ordered GeSe0.25S0.75 (P-1, no. 2), O at an interstitial site, alloy with ordered site occupancies / DD-RSH-CAM / nearest-neighbour distance dNN of O (neighbour: Ge), charge 0 1.71 Å / nearest-neighbour distance dNN of O (neighbour: Ge), charge -2 1.91 Å